Simulation summary

compound, space group, method, remark, excess enthalpy over a mechanical mixture of I-42d MgSiN2 and I-42d GeSiN2 [meV atom⁻¹]
MgGeSi2N4, I-4, PET-OMat-S (machine-learned potential), doubtful: the cell and its end members may not have kept one structure, 37.80